{"compound": "W18O49", "space_group": "P2/m", "method": "r²SCAN+U", "electrons per atom (filled shells, W 5d)": 3.1, "band centre from the Fermi level (filled shells, W 5d) [eV]": -6.23, "electrons per atom (filled shells, O 2p)": 4.8, "band centre from the Fermi level (filled shells, O 2p) [eV]": -5.32}
{"compound": "C15b AuBe5", "method": "DFT (r2SCAN)", "states at the Fermi level per eV per atom of its element (Au 5d)": 0.13}
{"compound": "LiTeI4", "space_group": "Cccm", "method": "hybrid DFT (HSE06)", "computed band gap [eV]": 0.00}
{"compound": "V2WRu", "space_group": "Fm-3m", "method": "DFT (r2SCAN)", "states at the Fermi level [per eV per atom]": 0.34}